First-principles data

compound & space group & system & method & remark & formation energy [eV per atom] \\
\hline
Ba$_{4}$In$_{4}$AsP$_{3}$ & #6 & - & DFT (LDA) & doubtful: it includes the strain energy of another functional's geometry & -0.9 \\
Nb3ReSe8 & Cm & sheet, 1 layer & DFT-r2SCAN & doubtful: it includes the strain energy of another functional's geometry & -0.9 \\
Fe4B3 & C2/c & - & DFT-PBEsol & - & -0.4 \\
Cu$_{2}$SnS$_{2}$Se & #36 & - & TM & doubtful: it includes the strain energy of another functional's geometry & -0.3 \\
Pd$_{3}$PtCu$_{4}$ & #229 & - & DFT-PBEsol & - & -0.1 \\
Ba$_{2}$SiTe$_{4}$ & #11 & - & DFT-r2SCAN & - & -1.3 \\
Nb$_{3}$Si$_{5}$C$_{8}$ & #156 & - & DFT-HSE06 & - & 0.0 \\
V$_{2}$IrTe$_{6}$ & #12 & - & SevenNet-l3i5 (machine-learned potential) & - & -0.3 \\
VAlO$_{3}$ & #11 & - & DFT-r2SCAN & not the ground state & -2.9 \\
BaPdGe & #198 & - & DFT-PBEsol & - & -0.8 \\
X1-lanthanum monosilicate & - & - & vdW-DF-C09 & doubtful: it includes the strain energy of another functional's geometry & -3.5 \\
Ti8Ru5Ir & P1 & - & DFT-HSE06 & doubtful: it includes the strain energy of another functional's geometry & -0.9 \\
ordered Sn$_{0.2}$Ge$_{0.8}$Te & #8 & - & PET-OMat-S (machine-learned potential) & - & -0.1 \\
SrPbCuO$_{3}$ & #15 & - & MACE-MPA-0 (machine-learned potential) & - & -1.6 \\
HfZr6Ti5Fe2Se4 & Cm & - & DFT-r2SCAN & - & -0.6 \\
V$_{3}$GaN & #63 & - & mBEEF & doubtful: it includes the strain energy of another functional's geometry & -0.7 \\